one H₂O molecule on free-standing nanoporous graphene (one C6 ring removed, 6 pore-edge C atoms replaced by N) was studied in HSE06-D3(BJ) on r2SCAN+rVV10 geometries (remark: r2SCAN+rVV10 missed its lab check on the few such cases measured; partly strain, at r2SCAN+rVV10's lattice constant; only a gas that has settled in a well meets a barrier), where its energy of the penetration transition state with respect to the free gas equals -0.050 eV. Within RPBE-D3(0) on r2SCAN+rVV10 geometries, one CO molecule on free-standing monolayer h-BN with a triangular nine-atom hole (six B and three N) whose 9 rim atoms each carry one H (remark: r2SCAN+rVV10 missed its lab check on the few such cases measured; partly strain, at r2SCAN+rVV10's lattice constant; only a gas that has settled in a well meets a barrier) is found to have an energy of the penetration transition state with respect to the free gas of -0.051 eV. one H2 molecule on free-standing monolayer 1H-WS2 with one S vacancy in the upper face was studied in RPBE-D3(0) on r2SCAN+rVV10 geometries (remark: r2SCAN+rVV10 missed its lab check on the few such cases measured; one such state, which may not be the lowest), where its energy relative to the free gas (dissociated and chemisorbed) equals -0.27 eV. Within RPBE-D3(0) on r2SCAN+rVV10 geometries, a single Xe atom interacting with a perfect free-standing graphene monolayer (remark: r2SCAN+rVV10 missed its lab check on the few such cases measured; bonds of the sheet break open; partly strain, at r2SCAN+rVV10's lattice constant) is found to have an energy of the penetration transition state with respect to the free gas of 19.05 eV and an activation energy for permeation from the physisorbed state of 19.20 eV. an isolated H₂S molecule on defect-free, free-standing hexagonal bilayer SiO₂ was studied in rev-vdW-DF2 on r2SCAN+rVV10 geometries (remark: r2SCAN+rVV10 missed its lab check on the few such cases measured; partly strain, at r2SCAN+rVV10's lattice constant), where its energy of the penetration transition state with respect to the free gas equals 2.01 eV, its activation energy for permeation from the physisorbed state equals 2.16 eV and its energy barrier from the in-pore well to the highest point of the permeation path equals 1.62 eV. Within r2SCAN+rVV10, one Ne atom on free-standing monolayer h-BN with a ten-atom hole (two fused rings) whose 8 rim atoms each carry one H (the relaxed defect's two sides differ, and one is called the upper) (remark: r2SCAN+rVV10 missed its lab check on the few such cases measured) is found to have an energy of the penetration transition state with respect to the free gas of 0.021 eV, an adsorption energy (in its physisorption well on the upper side, negative if bound) of -0.065 eV and a barrier to pass through the sheet from its physisorption well on the upper side of 0.087 eV. one Ar atom on free-standing monolayer 1H-WS2 with two S vacancies, one in each face and as close as they can be was studied in HSE06-D3(BJ) on r2SCAN+rVV10 geometries (remark: r2SCAN+rVV10 missed its lab check on the few such cases measured; bonds of the sheet break open; new bonds form within the sheet; an electronic state is unsure; partly strain, at r2SCAN+rVV10's lattice constant), where its energy of the penetration transition state with respect to the free gas equals 7.39 eV and its activation energy for permeation from the physisorbed state equals 7.58 eV. one Ne atom on free-standing monolayer 1H-MoS2 with O in place of one S of the upper face was studied in HSE06-D3(BJ) on r2SCAN+rVV10 geometries (remark: r2SCAN+rVV10 missed its lab check on the few such cases measured; bonds of the sheet break open; new bonds form within the sheet; partly strain, at r2SCAN+rVV10's lattice constant), where its energy of the penetration transition state with respect to the free gas equals 8.30 eV. one He atom on free-standing monolayer h-BN with a triangular nine-atom hole (six B and three N) whose 9 rim atoms each carry one H was studied in rev-vdW-DF2 on r2SCAN+rVV10 geometries (remark: r2SCAN+rVV10 missed its lab check on the few such cases measured; partly strain, at r2SCAN+rVV10's lattice constant; only a gas that has settled in a well meets a barrier), where its energy of the penetration transition state with respect to the free gas equals -0.001 eV. a single Ne atom on a pristine freestanding 1H-TaS₂ monolayer was studied in rev-vdW-DF2 (remark: r2SCAN+rVV10 missed its lab check on the few such cases measured), where its energy of the penetration transition state with respect to the free gas equals 5.44 eV, its Ead at the equilibrium physisorption distance (negative means bound) equals -0.041 eV, its potential energy at the intrapore minimum (free-gas limit taken as zero) equals 5.37 eV, its activation energy for permeation from the physisorbed state equals 5.48 eV and its energy barrier from the in-pore well to the highest point of the permeation path equals 0.063 eV. one He atom on free-standing graphene with a divacancy was studied in RPBE-D3(0) on r2SCAN+rVV10 geometries (remark: r2SCAN+rVV10 missed its lab check on the few such cases measured; partly strain, at r2SCAN+rVV10's lattice constant), where its energy of the penetration transition state with respect to the free gas equals 3.24 eV and its activation energy for permeation from the physisorbed state equals 3.26 eV. one H2 molecule on free-standing monolayer 1H-WSe2 with one Se vacancy in the upper face was studied in RPBE-D3(0) on r2SCAN+rVV10 geometries (remark: r2SCAN+rVV10 missed its lab check on the few such cases measured; one such state, which may not be the lowest), where its energy relative to the free gas (dissociated and chemisorbed) equals -0.50 eV. Within RPBE-D3(0) on r2SCAN+rVV10 geometries, one Ar atom on free-standing monolayer h-BN with a ten-atom hole (two fused rings) whose 8 rim atoms each carry one H (the relaxed defect's two sides differ, and one is called the upper) (remark: r2SCAN+rVV10 missed its lab check on the few such cases measured; partly strain, at r2SCAN+rVV10's lattice constant) is found to have an energy of the penetration transition state with respect to the free gas of 0.036 eV and a barrier to pass through the sheet from its physisorption well on the upper side of 0.13 eV. one H2O molecule on free-standing monolayer 1H-MoS2 with two S vacancies, one in each face and as close as they can be was studied in RPBE-D3(0) on r2SCAN+rVV10 geometries (remark: r2SCAN+rVV10 missed its lab check on the few such cases measured; one such state, which may not be the lowest), where its energy relative to the free gas (dissociated and chemisorbed) equals -1.24 eV.